When Li4ICl3 in Pm-3m, no. 221 is calculated with HSE06, on the structure from r2SCAN+rVV10, of the electrons alone, at long wavelengths, the birefringence Δn calculated with HSE06 is 0.000 and the index of refraction calculated with HSE06 is 1.755.
When Cs2BrCl5 in P2_1/m, no. 11 is calculated with HSE06, on the structure from r2SCAN+rVV10, of the electrons alone, at long wavelengths, the birefringence Δn calculated with HSE06 is 0.338 and the index of refraction calculated with HSE06 is 1.736.
In the lab, LiCl (Fm-3m) shows a refractive index of 1.662 (NaCl type, at 589 nm, 291 K). We ran HSE06, on the structure from r2SCAN+rVV10, of the electrons alone, at long wavelengths on rock-salt LiCl in Fm-3m and found that its birefringence Δn calculated with HSE06 is 0.000 and its index of refraction calculated with HSE06 is 1.690.
We ran HSE06, on the structure from r2SCAN+rVV10, of the electrons alone, at long wavelengths on CaGa2Cl6 in R-3 and found that its birefringence Δn calculated with HSE06 is 0.033 and its index of refraction calculated with HSE06 is 1.682.
We ran HSE06, on the structure from r2SCAN, of the electrons alone, at long wavelengths on BaCl2O4 in Imm2, no. 44 and found that its birefringence Δn calculated with HSE06 is 0.264 and its index of refraction calculated with HSE06 is 1.623.
We ran HSE06, on the structure from r2SCAN, of the electrons alone, at long wavelengths on AgBiC2O6 in R-3, no. 148 and found that its birefringence Δn calculated with HSE06 is 0.289 and its index of refraction calculated with HSE06 is 1.878.
When Hg2Nb2O6Se in C2 is calculated with HSE06, on the structure from r2SCAN, of the electrons alone, at long wavelengths, the birefringence Δn calculated with HSE06 is 0.058 and the index of refraction calculated with HSE06 is 2.413.
When SrGeN2 in R-3m, no. 166 is calculated with HSE06, on the structure from r2SCAN+rVV10, of the electrons alone, at long wavelengths, the birefringence Δn calculated with HSE06 is 0.142 and the index of refraction calculated with HSE06 is 2.649.
When MgF6 in I4/mmm, no. 139 is calculated with HSE06, on the structure from r2SCAN, of the electrons alone, at long wavelengths, the birefringence Δn calculated with HSE06 is 0.122 and the index of refraction calculated with HSE06 is 1.315.
We ran HSE06, on the structure from r2SCAN+rVV10, of the electrons alone, at long wavelengths on ZnCsSb in P-6m2, no. 187 and found that its birefringence Δn calculated with HSE06 is 0.962 and its index of refraction calculated with HSE06 is 2.882.
When NaBr2ClO2 in C2, no. 5 is calculated with HSE06, on the structure from r2SCAN, of the electrons alone, at long wavelengths, the birefringence Δn calculated with HSE06 is 0.725 and the index of refraction calculated with HSE06 is 1.723.
When Pb7O7BBr3 in C2/c, no. 15 is calculated with HSE06, on the structure from r2SCAN, of the electrons alone, at long wavelengths, the birefringence Δn calculated with HSE06 is 0.073 and the index of refraction calculated with HSE06 is 2.186.